Simulation summary

Calculations on the BFe2Ni(111) surface (No. 62) with r2SCAN yield a vacuum work function of 4.15 eV.
With r2SCAN, we obtain for the AlSi3W2(110) surface (No. 99) a vacuum work function of 4.23 eV.
With r2SCAN, we obtain for the NSn3Zr5(21-30) surface (No. 193) a vacuum work function of 4.37 eV.
Calculations on the NaSn3Te4(130) surface (No. 65) with r2SCAN+rVV10 yield a vacuum work function of 4.25 eV.
Calculations on the (011) surface of B19 WIr (Pmma) with r2SCAN yield a vacuum work function of 4.74 eV.
Calculations on the Al5FeMn4(105) surface (No. 123) with r2SCAN yield a vacuum work function of 4.62 eV.
With r2SCAN, we obtain for the Fe4MnSi3(010) surface (No. 38) a vacuum work function of 4.82 eV.
With r2SCAN, we obtain for the Mo5Nb2Ti5(010) surface (No. 12) a vacuum work function of 4.53 eV.
With r2SCAN, we obtain for the B5Ir3Ta2(001) surface (No. 12) a vacuum work function of 5.43 eV.
Calculations on the BCMo2(101) surface (No. 63) with PBEsol yield a vacuum work function of 4.57 eV.
With r2SCAN, we obtain for the C15 Ir2Y(111) surface a vacuum work function of 3.00 eV.
With r2SCAN, we obtain for the (001) surface of WGeAs (C2/m) a vacuum work function of 5.14 eV.
With r2SCAN, we obtain for the (112) surface of UVC2 (Pnma) a vacuum work function of 3.86 eV.
With r2SCAN, we obtain for the (130) surface of Sr4InO5 (I4) a vacuum work function of 2.13 eV.
With r2SCAN+rVV10, we obtain for the (01-18) surface of Pd4Zn (R-3m) a vacuum work function of 4.96 eV.
Calculations on the (110) surface of MoSi2-type Ti2Zn (I4/mmm) with r2SCAN yield a vacuum work function of 4.37 eV.
Calculations on the Ni6ScZn6(011) surface (No. 71) (non-spin-polarized) with r2SCAN yield a vacuum work function of 4.42 eV.
Calculations on the NbW8(301) surface (No. 139) with r2SCAN yield a vacuum work function of 4.75 eV.
Calculations on the Ir5Nb3(221) surface (No. 65) with r2SCAN yield a vacuum work function of 4.83 eV.
Calculations on the (112) surface of ZrCuSiAs (P4/nmm) with r2SCAN+rVV10 yield a vacuum work function of 4.47 eV.
Calculations on the Mo2Nb2W3(10-17) surface (No. 166) with r2SCAN yield a vacuum work function of 4.59 eV.
With r2SCAN, we obtain for the AlNTi3(130) surface (No. 63) a vacuum work function of 3.94 eV.
Calculations on the Ca2Ga3(211) surface (No. 71) with r2SCAN yield a vacuum work function of 3.17 eV.
With r2SCAN, we obtain for the B4Th(211) surface (No. 127) a vacuum work function of 3.79 eV.
With r2SCAN+rVV10, we obtain for the (0001) surface of hcp Sc (P63/mmc) a vacuum work function of 3.70 eV. Experiment gives Sc (P63/mmc) a work function of 3.51 eV.
Calculations on the (201) surface of Tb3NiSi2 (Pnma) with r2SCAN yield a vacuum work function of 3.51 eV.
With r2SCAN, we obtain for the (411) surface of NiCu8 (I4/mmm) (no spin) a vacuum work function of 4.63 eV.
With r2SCAN, we obtain for the CuNTi3(011) surface (No. 63) a vacuum work function of 3.76 eV.
With r2SCAN, we obtain for the GeRhY(201) surface (No. 62) a vacuum work function of 3.58 eV.
With r2SCAN, we obtain for the Be2Zr(11-22) surface (No. 191) a vacuum work function of 3.76 eV.
With r2SCAN, we obtain for the AuInZr6(111) surface (No. 200) a vacuum work function of 3.48 eV.
Calculations on the (011) surface of Sc4SiS2 (Cmcm) with r2SCAN+rVV10 yield a vacuum work function of 2.83 eV.